First-principles data

1. Nb3AsP2 (Cm), Cm order with 42% unlike pairs: PBEsol density of states N(E) averaged over approximately E$_F$ ± 0.4 eV 0.278 states/eV per atom, relative energy vs. the Cm ordering with 25% heteroatomic pairs 3.942 meV/atom
2. CrHf$_2$N$_4$Ti (P2/m, #10): r²SCAN density of states N(E) averaged over approximately E$_F$ ± 0.4 eV 0.373 states/eV per atom, largest atomic spin magnetic moment 2.120 μB
3. Nb2WVO8 (C2/m), +1.6% biaxial strain in the (100) plane, other dimensions held: PBE (remark: not the ground state) density of states N(E) averaged over approximately E$_F$ ± 0.4 eV 0.567 states/eV per atom, spin polarization near E$_F$ 12.45 %, largest atomic spin magnetic moment 1.611 μB, strain energy 7.585 meV/atom, ⟨σ$_∥$⟩ (tension positive) 6.389 GPa
4. Au$_3$CuSn$_4$ (Pmma, #51), uniaxial strain ε = +2% along [001]: r²SCAN density of states N(E) averaged over approximately E$_F$ ± 0.4 eV 0.346 states/eV per atom
5. Pd4In5Ga3 (P-43m): LDA (remark: doubtful) density of states N(E) averaged over approximately E$_F$ ± 0.4 eV 0.350 states/eV per atom
6. MoNbReS$_8$W (Pmm2, #25), -1% isotropic strain within the (010) plane: r2SCAN+D3(BJ) density of states N(E) averaged over approximately E$_F$ ± 0.4 eV 0.347 states/eV per atom, strain energy 3.168 meV/atom, ⟨σ$_∥$⟩ (tension positive) -2.614 GPa
7. NbTi3Si8 (Pmm2), -1% uniaxial strain along [100]: rSCAN (remark: doubtful: the average over energy may be far from the value at the Fermi level itself, and can even change the other way) density of states N(E) averaged over approximately E$_F$ ± 0.4 eV 0.295 states/eV per atom
8. bcc Sn (Im-3m): r²SCAN density of states N(E) averaged over approximately E$_F$ ± 0.4 eV 0.556 states/eV per atom